We ran DFT-r2SCAN on Cu₃La₂Ru in Cm, monoclinic and found that its CIELAB lightness is 81, its CIE a* is 1, its b* coordinate in CIELAB colour space is 1 and its chroma C* is 2.
We ran DFT-r2SCAN on Bi₃InZr₅ in P6₃/mcm, hexagonal and found that its worst-axis resistivity scaling figure of merit ρ0 × λ is 37.7 ×10⁻¹⁶ Ω m².